Calculated properties

Calculations on rhombohedral Lu(OH)3 (R-3) with r2SCAN + SOC yield a valence-band spin-splitting energy of 0.00 meV, a valence-band spin-splitting coefficient α of 0.00 eV Å, an energy separation of the spin-split conduction bands of 0.00 meV and a spin-splitting coefficient α_CB of 0.00 eV Å.
With r2SCAN + SOC, we obtain for triclinic SrBi2B4O10 (P-1) a valence-band spin-splitting energy of 0.00 meV, a valence-band spin-splitting coefficient α of 0.00 eV Å, an energy separation of the spin-split conduction bands of 0.00 meV and a spin-splitting coefficient α_CB of 0.00 eV Å.
With r2SCAN + SOC, we obtain for triclinic C12H12Cl2N2O4S (P-1) a valence-band spin-splitting energy of 0.00 meV, a valence-band spin-splitting coefficient α of 0.00 eV Å, an energy separation of the spin-split conduction bands of 0.00 meV and a spin-splitting coefficient α_CB of 0.00 eV Å.
With r2SCAN + SOC, we obtain for Na4Au2BiP (Amm2) a valence-band spin-splitting energy of 0.00 meV, a valence-band spin-splitting coefficient α of 0.14 eV Å, an energy separation of the spin-split conduction bands of 27 meV and a spin-splitting coefficient α_CB of 0.47 eV Å.
Calculations on Hf2Pt2InSb (I-42d) with r2SCAN + SOC yield a valence-band spin-splitting energy of 0.00 meV, a valence-band spin-splitting coefficient α of 0.12 eV Å, an energy separation of the spin-split conduction bands of 9 meV and a spin-splitting coefficient α_CB of 0.23 eV Å.
Calculations on monoclinic Ba7B4S13 (C2/c) with r2SCAN + SOC yield a valence-band spin-splitting energy of 0.00 meV, a valence-band spin-splitting coefficient α of 0.00 eV Å, an energy separation of the spin-split conduction bands of 0.00 meV and a spin-splitting coefficient α_CB of 0.00 eV Å.
With r2SCAN + SOC, we obtain for monoclinic Ba3Te2F2 (C2/m) a valence-band spin-splitting energy of 0.00 meV, a valence-band spin-splitting coefficient α of 0.00 eV Å, an energy separation of the spin-split conduction bands of 0.00 meV and a spin-splitting coefficient α_CB of 0.00 eV Å.
Calculations on tetragonal Na2GeTeS4 (I-4) with r2SCAN + SOC yield a valence-band spin-splitting energy of 15 meV, a valence-band spin-splitting coefficient α of 0.11 eV Å and an energy separation of the spin-split conduction bands of 180 meV.
Calculations on rhombohedral Ta3AsP6O24 (R3) with r2SCAN + SOC yield a valence-band spin-splitting energy of 0.00 meV, an energy separation of the spin-split conduction bands of 0.00 meV and a spin-splitting coefficient α_CB of 0.07 eV Å.
With r2SCAN + SOC, we obtain for C11H16NO5P (P21) a valence-band spin-splitting energy of 0.00 meV and an energy separation of the spin-split conduction bands of 0.00 meV.
Calculations on Na2CdGeS4 (I-4) with r2SCAN + SOC yield a valence-band spin-splitting energy of 0.00 meV and an energy separation of the spin-split conduction bands of 0.00 meV.
With r2SCAN + SOC, we obtain for tetragonal Cs4Hg3F10 (I4/mmm) a valence-band spin-splitting energy of 0.00 meV, a valence-band spin-splitting coefficient α of 0.00 eV Å, an energy separation of the spin-split conduction bands of 0.00 meV and a spin-splitting coefficient α_CB of 0.00 eV Å.
Calculations on monoclinic C6H16Cl2N4O10 (P21/c) with r2SCAN + SOC yield a valence-band spin-splitting energy of 0.00 meV, a valence-band spin-splitting coefficient α of 0.00 eV Å, an energy separation of the spin-split conduction bands of 0.00 meV and a spin-splitting coefficient α_CB of 0.00 eV Å.
With r2SCAN + SOC, we obtain for monoclinic Na3BiCl6 (C2) a valence-band spin-splitting energy of 4 meV and an energy separation of the spin-split conduction bands of 13 meV.
Calculations on orthorhombic Y3VO7 (C2221) with r2SCAN + SOC yield a valence-band spin-splitting energy of 0.00 meV and an energy separation of the spin-split conduction bands of 0.00 meV.
With r2SCAN + SOC, we obtain for monoclinic C7H5Br2NS (P21/c) a valence-band spin-splitting energy of 0.00 meV, a valence-band spin-splitting coefficient α of 0.00 eV Å, an energy separation of the spin-split conduction bands of 0.00 meV and a spin-splitting coefficient α_CB of 0.00 eV Å.
With r2SCAN + SOC, we obtain for monoclinic Ca5PbS6 (C2/m) a valence-band spin-splitting energy of 0.00 meV, a valence-band spin-splitting coefficient α of 0.00 eV Å, an energy separation of the spin-split conduction bands of 0.00 meV and a spin-splitting coefficient α_CB of 0.00 eV Å.
With r2SCAN + SOC, we obtain for Ca3V2O8 (C2/m) a valence-band spin-splitting energy of 0.00 meV, a valence-band spin-splitting coefficient α of 0.00 eV Å, an energy separation of the spin-split conduction bands of 0.00 meV and a spin-splitting coefficient α_CB of 0.00 eV Å.
With r2SCAN + SOC, we obtain for KNb2PS10 (Pca21) a valence-band spin-splitting energy of 0.00 meV and an energy separation of the spin-split conduction bands of 2 meV.
Calculations on orthorhombic Bi3GaS6 (Cmc21) with r2SCAN + SOC yield a valence-band spin-splitting energy of 12 meV, a valence-band spin-splitting coefficient α of 0.15 eV Å and an energy separation of the spin-split conduction bands of 640 meV.
With r2SCAN + SOC, we obtain for monoclinic RbNaSrCl4 (P21/m) a valence-band spin-splitting energy of 0.00 meV, a valence-band spin-splitting coefficient α of 0.00 eV Å, an energy separation of the spin-split conduction bands of 0.00 meV and a spin-splitting coefficient α_CB of 0.00 eV Å.
With r2SCAN + SOC, we obtain for orthorhombic KLiAg2Cl4 (I222) a valence-band spin-splitting energy of 0.00 meV, a valence-band spin-splitting coefficient α of 0.07 eV Å and an energy separation of the spin-split conduction bands of 0.00 meV.
With r2SCAN + SOC, we obtain for monoclinic C12H13NO3S (P21) a valence-band spin-splitting energy of 0.00 meV and an energy separation of the spin-split conduction bands of 0.00 meV.
Calculations on Ag5MgSbO6 (P-31c) with r2SCAN + SOC yield a valence-band spin-splitting energy of 0.00 meV, a valence-band spin-splitting coefficient α of 0.00 eV Å, an energy separation of the spin-split conduction bands of 0.00 meV and a spin-splitting coefficient α_CB of 0.00 eV Å.